Simulation summary

| Compound | Symmetry | Case | Theory | Remark | Result |
|---|---|---|---|---|---|
| bare anatase TiO2(101) | - | C atom (bonded to H and 2 C, and to Ti of the surface; one of 2 alike) of intact adsorbed MgCp2, coverage 0.86 per nm² | r²SCAN ΔSCF on r²SCAN+rVV10 geometries | not checked against measurements; partly dissociated, with a bond stretched by over 18% | C 1s BE shift from Cp2Mg vapor (reference atom: C bonded to H, 2 C and Mg) -1.33 eV; ΔE$_{i}$ of the C 1s level w.r.t. C bonded to H, 2 C and Mg in gaseous MgCp2 0.22 eV; screening contribution to the C 1s CLS with respect to C bonded to H, 2 C and Mg in MgCp2(g) -1.55 eV |
| gas-phase ligand exchange Cu(P(CH3)3)(acac) + SiH3N(CH3)2 → Cu(N(CH3)2)(P(CH3)3) + SiH3OC(CH3)(CHC(CH3)(O)) | - | acac: acetylacetonate | ωB97X-D3(BJ) | - | r(Cu–N) for the bond formed in the first product 1.83 Å; MBO of the newly formed Cu–N bond in product 1 0.92; Hirshfeld partial charge on the Cu atom of the first product 0.23 e |
| a-InGaZnO$_{4}$ terminated by OH at an areal density of 6.9 nm⁻² | - | band of the bend of OH bonded to Ga and In (the 2nd highest in wavenumber of 3 such; one mode per cell) at the reacting site before the step O-H* + AlMe3 → O-AlMe2* + CH4, cell area 1.2 nm² | rev-vdW-DF2 | such values missed their lab check in r2SCAN+rVV10; one small patch, and a learned potential made the glass | band position (harmonic approximation) 919 cm⁻¹ |
| a-InGaZnO (In:Ga:Zn = 3:1:1) | - | O atom (bonded to 2 In and 1 Ga at 1.81 to 2.10 Å), pristine, quenched model 8 | HSE06 on r²SCAN geometries | such values missed their lab check; a learned potential made the glass | oxygen-17 quadrupolar coupling C_Q 6.39 MHz |
| corundum (aluminum oxide) | - | Ge$_{Al}$–Zn$_{Al}$ center, lowest formation energy configuration for each q | DFT-r2SCAN | the pair may not be bound; not checked against measurements | ΔV$_{rel}$ (q = -2, E$_{F}$ = E$_{V}$) 18.3 Å^3; Ω$_{rel}$ for q = -2 with E$_{F}$ at the conduction-band minimum 2.4 Å^3; dE_f/dε_∥ ((001) biaxial strain, tension positive, charge state -2, E$_{F}$ = E$_{VBM}$) -730 meV/%; rate of change of the formation energy with uniaxial-stress tensile strain along [100], q = -2, Fermi energy at the valence band edge, lowest value over orientations -289 meV/%; upper limit over orientations of the formation energy vs. tensile strain slope, uniaxial stress along [100], charge -2, Fermi energy at the valence band edge -240 meV/% |
| 3C-gallium(III) phosphide | - | Ag$_{i}$ | r²SCAN with HSE06 band edges | a lower state may be missing | ZPL energy for hole capture by the -1 charge state 1.45 eV; Franck–Condon relaxation energy on hole trapping by the -1 charge state 0.36 eV; average phonon energy for hole capture in charge state -1 20 meV; classical activation barrier to radiationless hole capture at a centre of charge -1 0.81 eV; PL FWHM (300 K, hole capture, initial charge -1) 0.33 eV |
| bare In0.5Ga0.5As(110) | - | O atom (bonded to O, and to Ga of the surface) of intact adsorbed O3, coverage 0.69 per nm² | r²SCAN ΔSCF on r²SCAN+rVV10 geometries | not checked against measurements; the alloy is an ordered stand-in; at best metastable, as a reacted form is lower | initial-state part of the O 1s XPS chemical shift relative to oxygen bonded to one neighboring oxygen in O$_{3}$ vapor -2.60 eV |
| tetragonal STO | I4/mcm | Al$_{Ti}$–V$_{O}$ center, charge +2, spin 1/2, on the O site with 4 Sr and 2 Ti at a mean 2.49 Å, about C1 symmetry, nucleus: Sr with 11 O at 2.64 to 2.80 Å, 2.67 Å from the atom with the most spin | r²SCAN on HSE06 geometries | some of the distortion may be the host's own | ⁸⁷Sr QCC (eQV_zz/h) -24.3 MHz; spin density integrated over the atom's Voronoi cell -0.004 electrons |
| Si(111) capped by a monolayer of Cl, one on each topmost Si | - | etch step F(g) → F (on the site's own Si), with none of the surface's bonds parted (the first reaction of F• near the Si-Si back bond of (*Si)3SiCl), 1.15 nm² surface cell | HSE06-D3(BJ)//r²SCAN+rVV10 | this method missed its lab check on barriers; another bond may react more easily; its electronic state is in doubt; semilocal DFT tends to lower or remove radicals' barriers; the etchant has already bound at the start; the saddle may be that of another motion | activation barrier relative to the initial state 0.40 eV; transition-state energy relative to the separated reactants -2.09 eV |
| dysprosia (Dy$_{2}$O$_{3}$) | Ia$\bar{3}$ | N$_{O}$ | DD-RSH-CAM | - | nearest-neighbour N–O distance, charge state +5 1.22 Å; off-center distance of the N dopant, charge state +5 2.22 Å; nearest-neighbour N–O distance, charge state +4 1.32 Å; off-center distance of the N dopant, charge state +4 2.18 Å |
| Mo/o-Hf$_{0.5}$Zr$_{0.5}$O$_{2}$/Mo stack in short circuit ((001)-oriented Pca2_1 film, (110)-oriented metal) | - | 8 cation planes thick, ordered alloy, bcc Mo strained to fit the film, single domain, polarization counted from cubic fluorite, with Ge in place of all the outermost cations at its top interface, polarized away from the top interface | r²SCAN+rVV10 | not checked against measurements; an interface reacted; the film became distorted at an interface | P$_{⊥}$(mid-film)/P$_{⊥}$(bulk) 75 % |
| a Si vacancy with added 4 H near the interface of Si4O5N2 on Si(001) | - | 3.4 Å into the Si from interface 1 | DFT-HSE06 | one site in one model; a nearby site is lower; a lower state of another sort isn't counted; not checked against measurements | binding energy (positive if bound) relative to 4 separate atoms of interstitial H 5.5 Å into the Si (Fermi level at the VBM of Si) 6.33 eV; binding energy (positive if bound) relative to 4 separate atoms of interstitial H 5.5 Å into the Si (Fermi level at the CBM of Si) 8.17 eV |
| a-InGaZnO (In:Ga:Zn = 1:2:1) | - | Ga atom (bonded to 3 O; to 4 O without the defect; 2.86 Å from the defect) at interstitial H (charge -1; as a hydroxyl; nearest metals Zn at 2.5 Å, Zn at 2.5 Å, Ga at 2.6 Å, Ga at 2.6 Å and Ga at 2.9 Å) | DFT-r2SCAN | not checked against measurements; a learned potential made the glass; metals trap two of the electrons, and in HSE06 such forms are almost never as stable as charge +1; includes a lasting rearrangement of the glass; without the cell's charged background, about 0.2 eV higher per unit of positive charge; with the core hole its sign may differ | ΔE$_{B}$(Ga 1s, initial state) with respect to the pristine-film Ga average 0.14 eV; defect-induced initial-state shift in the Ga 1s binding energy of the same atom 0.30 eV |
| B diffusion along the coincidence interface of W(001) with TiN(001) | - | 8:9 surface unit cells, twist angle 45°, in-plane strain in TiN of -0.2% and -0.2% | DFT-PBEsol | the same calculation in r2SCAN missed its lab check; an idealized interface | solute segregation energy from the preferred site in bulk tungsten (negative for binding) -4.18 eV |
| 2D In$_{2}$Te$_{3}$ monolayer of the α-In$_{2}$Se$_{3}$ structure type | - | polarization flipped uniformly, lattice held fixed, start state fourfold metal lower and sixfold metal upper, s = path length covering all atoms | r²SCAN+rVV10 | not checked against measurements | electric potential of the vacuum above relative to the vacuum below at s = 0.29 Å -1.01 V; electric potential of the vacuum above relative to the vacuum below at s = 0.59 Å -0.97 V; electric potential of the vacuum above relative to the vacuum below at s = 0.88 Å -0.93 V; electric potential of the vacuum above relative to the vacuum below at s = 1.19 Å -0.86 V; electric potential of the vacuum above relative to the vacuum below at s = 1.49 Å -0.76 V; electric potential of the vacuum above relative to the vacuum below at s = 1.8 Å -0.64 V |
| step in which adsorbed RuCl4 and adsorbed AlCl2 react to give adsorbed AlCl3 and adsorbed RuCl3 on Al/Ru-terminated RuAl(110) | - | - | optB88-vdW//rev-vdW-DF2 | this method puts whole depositions too far uphill | reaction energy with each species adsorbed separately 0.31 eV |